Simulation summary

a-SiO2 (4.1 OH/nm²), reaction [C5H9O2]* + Ru(tmm)(CO)3 → [C5H9O2]Ru(tmm)(CO)2* + CO (Ru(tmm)(CO)3 = tricarbonyl(trimethylenemethane)ruthenium) at a full inhibitor layer of pivalic acid (bound by tBuCOOH + OH* → C5H9O2* + H2O; 2.8 per nm²), 1.45 nm² cell / HSE06-D3(BJ)//r2SCAN+rVV10 (remark: not checked against measurements; one patch of a glass that a learned potential made; the slab has a lower form) / ΔE, separated reactants → adsorbed products 1.11 eV / ΔEr for non-interacting reactants going to non-interacting products 1.25 eV
H2* + F* → HF* + H* on Ru(0001) / r2SCAN+rVV10//rev-vdW-DF2 (remark: not checked against measurements) / reaction energy relative to isolated adsorbed species, without coadsorbate interactions 0.18 eV
the reaction Al(CH3CH(CH2)CH3)2(dmap)* → Al(CH3CH(CH2)CH3)(dmap)* + CH3CH(CH2)CH3* on Al-terminated θ-CuAl2(001), dmap: 1-dimethylamino-2-propoxide / optB88-vdW//rev-vdW-DF2 (remark: this method puts whole depositions too far uphill) / reaction energy relative to isolated adsorbed species, without coadsorbate interactions -0.30 eV
dissociation step *CHC → *CH + *C on the (111) facet of Al3Sc terminated by both Al and Sc / r2SCAN+rVV10//rev-vdW-DF2 (remark: not checked against measurements; an adsorbed atom has sunk below the surface) / reaction energy relative to isolated adsorbed species, without coadsorbate interactions -0.32 eV
the reaction BF2* → BF* + F* on Mo(321) / optB88-vdW//rev-vdW-DF2 (remark: not checked against measurements) / reaction energy relative to isolated adsorbed species, without coadsorbate interactions -1.13 eV
bare Si0.5Ge0.5(100), with buckled dimers (p(2×2)), reaction Ge2H6 → GeH3* + GeH3*, 1.22 nm² cell / HSE06-D3(BJ)//r2SCAN+rVV10 (remark: not checked against measurements; one random arrangement of the alloy) / ΔE, separated reactants → adsorbed products -2.38 eV
*SiH3Cl → *SiH2Cl + *H on Mo3Si(110) (Si-terminated) / rev-vdW-DF2 (remark: not checked against measurements) / reaction energy relative to isolated adsorbed species, without coadsorbate interactions 0.25 eV
bimolecular surface reaction of AlH3Cl and WCl4 adsorbates to WHCl4 and AlH2Cl adsorbates on the (110) face of tungsten / r2SCAN+rVV10//rev-vdW-DF2 (remark: this method puts whole depositions too far uphill) / reaction energy relative to isolated adsorbed species, without coadsorbate interactions 0.14 eV
reaction SiH2N(CH3)2* → N(CH3)2* + SiH2* on Si-terminated MnP-type RhSi(011) (axes b < a < c) / rev-vdW-DF2 (remark: not checked against measurements) / reaction energy relative to isolated adsorbed species, without coadsorbate interactions 0.59 eV
reaction SiI* → I* + Si* on Si-terminated TiSi(210) (axes b < c < a) / rev-vdW-DF2 (remark: not checked against measurements) / reaction energy relative to isolated adsorbed species, without coadsorbate interactions -0.21 eV
glassy HfO2, reaction Hf-O + HF → Hf-F + H-O of one molecule with one Hf-O bond, at one 2.17 Å bond picked as typical, with the attacked Hf bonded to 7 O, and the leaving O to 4 Hf at angles of 101°, 106° and 130° to the bond / r2SCAN on r2SCAN+rVV10 geometries (remark: the same calculation in r2SCAN+rVV10 missed its lab check on reaction energies; a learned potential made the glass; other bonds change too; the search is unsure in glasses with a metal; the molecule splits at another bond first; the attacked bond doesn't fully break) / ΔE_rxn (vs. free molecule + empty glass, negative = favourable) 0.17 eV
a-Al2O3 (7.2 OH/nm²), reaction O-[C10H23Si]* + MoCl5 → O-MoCl4* + [C10H23Si]Cl at a full inhibitor layer of (dimethylamino)dimethyl(octyl)silane (bound by SiMe2(nOct)(NMe2) + H* → SiC10H23* + C2H7N; 2.7 per nm²), less one molecule per cell,, 1.11 nm² cell / r2SCAN+rVV10 (remark: not checked against measurements; energies may be too low, as the slab itself rearranged; one patch of a glass that a learned potential made; the separated products may be too high; the slab has a lower form) / ΔEr for non-interacting reactants going to non-interacting products -0.50 eV
Si(100)-(2×1):Cl with one Cl on each dimer atom, etch step (*Si)SiCl3 + *Si-Cl → *Si-*Si + SiCl4(g) (SiCl4 leaving, with a neighbour's Cl; once the site has reacted with 2 Cl2), 1.18 nm² cell / RPBE//r2SCAN+rVV10 (remark: not checked against measurements; includes the strain of a crowded layer) / reaction energy (to separated products), optimal site found -3.35 eV / ΔEr for forming the adsorbed products, before they desorb -2.37 eV
the reaction CH3CH2CH2* → CH3CH2CH* + H* on Si-terminated HfSi(210) (axes b < c < a) / rev-vdW-DF2 (remark: not checked against measurements) / reaction energy relative to isolated adsorbed species, without coadsorbate interactions -0.39 eV
the reaction CCH2CH2CCCH2CHC* → CCH2CH2C* + CCH2CHC* on Ir(211) precovered with 3.7 O per nm², 1.09 nm² cell / r2SCAN+rVV10//rev-vdW-DF2 (remark: not checked against measurements; the layer rearranges into a higher form than its reference, and a lower one may exist) / reaction energy relative to isolated adsorbed species, without coadsorbate interactions -0.64 eV
the reaction tmeda* → CH3N(CH3)CH2CHN(CH3)CH3* + H* on Al/Ni-terminated NiAl(110), tmeda: tetramethylethylenediamine / RPBE//rev-vdW-DF2 (remark: not checked against measurements) / reaction energy relative to isolated adsorbed species, without coadsorbate interactions 0.49 eV
amorphous HfAl2O5, reaction Al-O + H2O → Al-OH + H-O of one molecule with one Al-O bond, at one 1.73 Å bond picked for a low transition state and for a low product, with the attacked Al bonded to 4 O, and the leaving O to 3 Al at angles of 116° and 125° to the bond / r2SCAN+rVV10 (remark: this method missed its lab check on reaction energies; a learned potential made the glass; other bonds change too; the search is unsure in glasses with a metal; the molecule falls apart with next to no barrier; the attacked bond doesn't fully break) / ΔE_rxn (vs. free molecule + empty glass, negative = favourable) -0.92 eV
*CH3NH2 → *CH2NH2 + *H on NiSi2(111) (Si-terminated) / r2SCAN+rVV10//rev-vdW-DF2 (remark: not checked against measurements) / reaction energy relative to isolated adsorbed species, without coadsorbate interactions 0.27 eV
Rh(PF3)4(ads) → Rh(PF3)3(ads) + PF3(ads) on Rh(111) / RPBE//rev-vdW-DF2 (remark: this method puts whole depositions too far uphill; a bond is so stretched that an adsorbate may be little more than its pieces) / reaction energy relative to isolated adsorbed species, without coadsorbate interactions -2.00 eV
hydroxylated monoclinic ZrO2(-111), with 4.5 bridging OH per nm², reaction [C4H10O3P]H* + Hf(NMe2)4 → [C4H10O3P]Hf(NMe2)3* + HNMe2 (Hf(NMe2)4 = tetrakis(dimethylamido)hafnium) at a full inhibitor layer of butylphosphonic acid (bound by BuPO3H2 + OH* → PC4H10O3* + H2O; 4.5 per nm²), 1.33 nm² cell / rev-vdW-DF2//r2SCAN+rVV10 (remark: not checked against measurements; a product has no bond to the surface, and might desorb; other bonds change too; the reference layer relaxed to a lower form; the separated products may be too high) / ΔEr for non-interacting reactants going to non-interacting products -0.64 eV
4H-polytype SiC, (000-1) surface with bilayer steps, remaining dangling bonds terminated by H, reaction SiH2Cl* + H* → SiH2* + HCl(g) (elimination from an adsorbed fragment; the group's Cl leaves with the other site's H, and its Si atom bonds to that site) at two neighbouring atoms of a step's edge (Si-SiH2Cl and Si-H), 2.62 nm² cell / ωB97M-V//r2SCAN+rVV10 (remark: not checked against measurements) / reaction energy including product desorption 2.55 eV / reaction energy, final state = products on the surface before desorption 2.30 eV / desorption energy of the gaseous product 0.24 eV